First-principles data

We ran r2SCAN with HSE06 band edges on C incorporated on the Y sublattice in rhombohedral YOF (in the growth that favours it most, with chemical potentials relative to the elements of 0 eV for C and -6.25 eV for Y) (remark: an unsure finite-size correction; not checked against measurements) and found that its formation energy with Fermi level at valence band top (charge -3) is 18.71 eV. When an interstitial Co atom in 2H-MoS₂ (in the growth that favours it most, with chemical potentials relative to the elements of 0 eV for Co) is calculated with r2SCAN+rVV10 with HSE06 band edges (remark: a lower state may be missing; not checked against measurements), the formation energy with Fermi level at valence band top (charge +2) is 0.71 eV, the formation energy with Fermi level at valence band top (charge +1) is 0.55 eV, the formation energy with Fermi level at valence band top (charge 0) is 1.15 eV, the formation energy with Fermi level at valence band top (charge -1) is 2.03 eV and the formation energy with Fermi level in mid gap is 1.15 eV. When a substitutional Gd impurity in diamond-cubic Ge (Fd3̄m) (with the pure elements as reservoirs) is calculated with DFT-HSE06 (remark: an unsure finite-size correction; not converged with the cell's size; the guest's 4f shell is frozen; not checked against measurements), the formation energy with Fermi level at valence band top (charge +1) is 1.61 eV and the formation energy with Fermi level at valence band top (charge 0) is 1.65 eV. We ran r2SCAN with HSE06 band edges on Ga incorporated on the B sublattice in zincblende BN (in the growth that favours it most, with chemical potentials relative to the elements of -0.27 eV for Ga and -1.6 eV for B) (remark: not converged with the cell's size; not checked against measurements) and found that its formation energy with Fermi level at valence band top (charge 0) is 3.38 eV and its formation energy with Fermi level in mid gap is 3.38 eV. When Ga incorporated on the Ti sublattice in rhombohedral BaTiO₃ (in the growth that favours it most, with chemical potentials relative to the elements of -3.99 eV for Ga and -8.9 eV for Ti) is calculated with r2SCAN with HSE06 band edges (remark: not checked against measurements), the formation energy with Fermi level at valence band top (charge +1) is 1.33 eV, the formation energy with Fermi level at valence band top (charge -1) is 2.18 eV and the formation energy with Fermi level in mid gap is 0.20 eV. When an interstitial N atom in GeAsSe (Pnna) (in the growth that favours it most, with chemical potentials relative to the elements of -1.03 eV for N) is calculated with r2SCAN+rVV10 with HSE06 band edges (remark: a lower state may be missing; the defect may not keep this charge in a larger cell; not checked against measurements), the formation energy with Fermi level at valence band top (charge -2) is 6.97 eV. We ran r2SCAN+rVV10 with HSE06 band edges + a polaron self-interaction correction on Zr on In's site in zinc-blende InP (F-43m) (in the growth that favours it most, with chemical potentials relative to the elements of -2.97 eV for Zr and -0.51 eV for In) (remark: not checked against measurements) and found that its formation energy with Fermi level at valence band top (charge 0) is 2.44 eV. We ran r2SCAN with HSE06 band edges on Fe on Ga's site in GaAl7N8 (Cm) (an ordered alloy, in the growth that favours it most, with chemical potentials relative to the elements of -0.09 eV for Fe and -0.27 eV for Ga) (remark: the defect may not keep this charge in a larger cell; an unsure finite-size correction; not checked against measurements) and found that its formation energy with Fermi level at valence band top (charge +3) is 0.38 eV. We ran r2SCAN with HSE06 band edges on Ta incorporated on the Ti sublattice in rutile TiO₂ (in the growth that favours it most, with chemical potentials relative to the elements of -1.66 eV for Ta and -2.55 eV for Ti) (remark: not checked against measurements) and found that its formation energy with Fermi level at valence band top (charge +1) is -3.14 eV and its formation energy with Fermi level in mid gap is -1.46 eV. We ran r2SCAN+rVV10 with HSE06 band edges on an interstitial Ti atom in α-As₂Se₃ (in the growth that favours it most, with chemical potentials relative to the elements of -3.47 eV for Ti) (remark: a lower state may be missing; not checked against measurements) and found that its formation energy with Fermi level at valence band top (charge +3) is 0.32 eV, its formation energy with Fermi level at valence band top (charge +2) is 0.80 eV, its formation energy with Fermi level at valence band top (charge +1) is 1.95 eV, its formation energy with Fermi level at valence band top (charge 0) is 2.42 eV, its formation energy with Fermi level at valence band top (charge -1) is 4.03 eV and its formation energy with Fermi level at valence band top (charge -2) is 5.42 eV. We ran r2SCAN with HSE06 band edges on interstitial Au in 3C-SiC (F-43m) (in the growth that favours it most, with chemical potentials relative to the elements of 0 eV for Au) (remark: a lower state may be missing; not checked against measurements) and found that its formation energy with Fermi level at valence band top (charge +2) is 8.72 eV, its formation energy with Fermi level at valence band top (charge +1) is 8.25 eV and its formation energy with Fermi level in mid gap is 9.36 eV. We ran r2SCAN with HSE06 band edges on In on Hf's site in monoclinic HfO2 (P21/c) (in the growth that favours it most, with chemical potentials relative to the elements of -2.98 eV for In and -9.21 eV for Hf) (remark: the defect may not keep this charge in a larger cell; not checked against measurements) and found that its formation energy with Fermi level at valence band top (charge -2) is 9.02 eV.